DFT results

With r²SCAN+rVV10, we obtain for the reaction O-W(NtBu)2(NMe2)* + H2 → O-WH(NtBu)2* + HNMe2 (co-reactant's ligand exchange; following O-H* + W(NtBu)2(NMe2)2 → O-W(NtBu)2(NMe2)* + HNMe2; the grafted W is bonded to one O of the surface) on α-cristobalite SiO2(101) with 4.9 single silanols per nm² (1.63 nm² cell) (remark: not checked against measurements) an E_ads before reaction (negative = bound) of -0.08 eV, an energy of reaction ΔE_r (reactants and products both separated) of 0.92 eV, an overall reaction energy at the most favourable site found (isolated reactants → isolated products) of 0.83 eV, a pre-desorption reaction energy E_rxn (vs. separated reactants) of -0.34 eV and an energy of desorption of the volatile reaction product of 1.26 eV.
Calculations on the etch step Br2(g) → Br (on a further H) + Br (on the site's own Ge and its neighbour Ge), with the surface's Ge-Ge (the named bond) and Ge-H parted, which frees HBr (the first reaction of Br2 near the Ge-Ge dimer bond of (*Ge)2(*GeH)GeBr) on germanium (100) surface in the 2×1 reconstruction with one hydrogen atom at each end of every dimer (1.28 nm² supercell) with rev-vdW-DF2//r²SCAN+rVV10 (remark: not checked against measurements) yield an E_ads of the reactant (negative if bound) of -0.47 eV and a reaction energy from separated reactants to product of -1.31 eV.